| Compound | Space group | Case | experiment | Functional | Remark | ε(0) |
|---|---|---|---|---|---|---|
| wurtzite AlN | P63mc | - | static permittivity = 8.9 (at 1 GHz) | BLYP | - | 8.6 |
| SrB2SnO6 | R-3 | constrained to the CaB2SnO6 lattice | - | DFT (PBE) | - | 9.7 |
| Sn4Se5S3 | Cm | +1.5% strain applied along the [001] axis | - | PBE+D3(BJ) | doubtful | 18.5 |
| cubic BP | - | -1.5% strain applied along the [111] axis | unstrained BP (cubic, F-43m): static permittivity = 11 (298 K) | DFT (PBEsol) | - | 9.4 |
| orthorhombic SiSe2 | Ibam | - | - | PBE+D3(BJ) | - | 7.0 |
| antifluorite Li2Te | - | - | - | DFT (PBE) | - | 8.8 |
| ZrSSe | P3m1 | constrained to the SnSSe lattice | - | PBE+D3(BJ) | doubtful | 42.2 |
| SnGeO4 | P-421m | - | - | DFT (PBE) | doubtful | 16.1 |
| InGa2P3 | I-4m2 | - | - | DFT (PBEsol) | doubtful | 13.4 |
| Al2CS | R3m | -2.4% biaxial strain in the (0001) plane | - | DFT (PBE) | - | 11.1 |
| MgZnO2 | P3m1 | +1.2% strain applied along the [0001] axis | - | DFT (PBE) | - | 7.9 |
| HfSSe | P3m1 | - | HfSSe (CdI2 type, P-3m1): static permittivity = 37 (in the basal plane, 298 K, infrared reflectance) | PBE+D3(BJ) | - | 36.3 |